Simulation summary

LDA gives the trigonal ordered Mg$_{0.5}$Zn$_{0.5}$O(11$\bar{2}$0) surface [P3m1] (film 8.2 angstroms in thickness) an electron affinity of 4.1 eV.
revPBE predicts that a two-dimensional (2D) nanosheet of TiSn$_3$S$_7$Se has an electron affinity of 5.8 eV.
BLYP gives HfTa2NbC4 [Cmmm] (remark: doubtful: it includes the strain energy of another functional's geometry) a formation energy of -0.8 eV per atom.
GGA-PBE gives the hexagonal LaCuGe(11$\bar{2}$0) surface [P6$_3$/mmc] (film 6.4 angstroms in thickness) (remark: doubtful: it includes the strain energy of another functional's geometry) a surface energy of 1.4 J/m².